B₅C₂N₅ in P1̄, No. 2 by r2SCAN => formation energy -1.09 eV per atom
K₅SbSe₄ in Cmc2₁, No. 36 by HSE06+D3 => formation energy -1.07 eV per atom
Zr₁₈CsSe₄S₁₂ in Cmm2, No. 35 by r2SCAN => formation energy -1.62 eV per atom
Al₂GaZn₂Cd₂Cu₃Te₈Se₂ in C2, No. 5 by r2SCAN => formation energy -0.50 eV per atom
W3C2O2 in R-3m by r2SCAN => formation energy -0.98 eV per atom
GaTaIr₂ in Fm3̄m, No. 225 by r2SCAN => formation energy -0.41 eV per atom
Cu₂S₃ in C2, No. 5 by r2SCAN+rVV10 => formation energy -0.08 eV per atom
PbB₂O₄ in Ama2, No. 40 by r2SCAN => formation energy -2.18 eV per atom [experiment: PbB2O4 (phase not stated): formation enthalpy = -1556 kJ/mol, or -2.304 eV/atom (298 K)]
Rb₂GeS₃ in C2/m, No. 12 by r2SCAN+rVV10 => formation energy -1.12 eV per atom
BaCd4Al12TeSe8S12 in Fmm2 by r2SCAN => formation energy -1.11 eV per atom
Pa₄NdO₁₀ in R3̄m, No. 166 by r2SCAN => formation energy -3.90 eV per atom
MgKSb in P4/nmm, No. 129 by r2SCAN => formation energy -0.75 eV per atom